Crystal  Symmetry  System  Method  Remark  Magnetic moment per atom [μB/atom]
Ag4CoSc5  P4/mmm  -  r2SCAN meta-GGA  -  0.06
InCo2Y (001)  Pmma  14.1 Å thin film  HSE06 hybrid DFT  -  0.84
Al3Cr  -  (0001) slab, slab thickness of about 9 Å  HSE06 hybrid DFT  -  0.84
AgZr2Hf  -  (110) slab, ~9 Å thick, outermost Zr replaced by Ti  GGA-PBEsol  -  0.34
Co8Ti  C2/m  -  r2SCAN meta-GGA  doubtful  1.38
BaCo2Ge2  I4/mmm  (100) surface, 4.0 Å film  MS0  doubtful  0.36
Ni4Fe3Mn3 (110)  P4/mmm  3.5 Å thin film  HISS  -  2.60
VInCsCl6  P312  -  TASK  not the ground state  0.33
LaCoPoO6  P312  (11-20) surface, 10.4 Å film  HISS  -  0.11
TlDySe2  R-3m  -  LDA+U  -  1.20
NiPt2Fe (100)  I-4m2  9.3 Å thin film  r2SCAN+rVV10  -  1.24
Ni7Co2Fe3 (001)  C2  18.1 Å thin film  r2SCAN meta-GGA  -  1.45
Co3Ge2 (10-11)  R-3m  4.2 Å thin film  DFT-LDA  -  0.71
Mn2PtPd  Pmmm  (110) surface, 4.4 Å film  PBEsol+SOC  not the ground state  2.27
SnBi2FeO6 (010)  P2_1/c  12.0 Å thin film  HSE06 hybrid DFT  -  0.40
NiFe2As (100)  I4/mmm  3.5 Å thin film  DFT-LDA  -  1.56